CuLuTe₂ [P2/m] by HSE06 => calculated band gap 0.87 eV
F₆MoNa₂Si [Fm3̄m] by HSE06 => spontaneous magnetization 0.00 T